Simulation summary

SnGa2CdO6 in C2/c, (001) slab, 8.3 Å film / LDA (remark: doubtful: it includes the strain energy of another functional's geometry) / surface energy per unit area 1.26 J m⁻²
CrV8 in I4/mmm, (100) slab, 17.7 Å film / GGA-PBEsol / surface energy per unit area 2.73 J m⁻²
Co6VGe6 in P6/mmm, (10-11) slab, 11.2 Å film / GGA-PBEsol / surface energy per unit area 1.80 J m⁻²
CuMoTi2 in Fm-3m, (110) slab, 8.7 Å film / r²SCAN / surface energy per unit area 2.25 J m⁻²
In2Cu2Sb in C2/m, (100) slab, 12.8 Å film / BEEF-vdW (remark: doubtful: it includes the strain energy of another functional's geometry) / surface energy per unit area 0.38 J m⁻²
AlCuSTe in Cc, (010) slab, 4.0 Å film / r²SCAN / surface energy per unit area 0.35 J m⁻²
Sn4Ni3 in R-3m, (0001) slab, 8.7 Å film / LDA (remark: doubtful: it includes the strain energy of another functional's geometry) / surface energy per unit area 0.98 J m⁻²
CaLa2Ni4Ga2 in C2/m, (001) surface, 8.0 Å film / HSE (remark: doubtful: it includes the strain energy of another functional's geometry) / surface energy per unit area 1.02 J m⁻²
TiHf5N5 in C2/m, (100) slab, 9.4 Å film / PET-OMAD-S (machine-learned potential) / surface energy per unit area 2.88 J m⁻²
alpha-Fe, (110) slab, 7.9 Å film / PET-OMat-S (machine-learned potential) / surface energy per unit area 2.58 J m⁻²; vs observed: Fe (bcc, Im-3m): mean surface energy = 2.1 J/m²
Au2K2Cs in Cmc21, (100) slab, 10.3 Å film / HSE12s (remark: doubtful: it includes the strain energy of another functional's geometry) / surface energy per unit area 0.17 J m⁻²
Mo2Zr2C3 in R3m, (11-20) slab, 7.9 Å film / r²SCAN / surface energy per unit area 2.55 J m⁻²